Computed values

When monoclinic P21/c Hf0.5Zr0.5O2 co-doped with Al (12.5%) and W (6.25%) on the cation sublattice (stress-free, one quasi-random Hf13Zr13Al4W2O64 cell) is calculated with r2SCAN+rVV10 (remark: not checked against measurements), the computed bandgap energy (counting any defect levels) is 2.96 eV.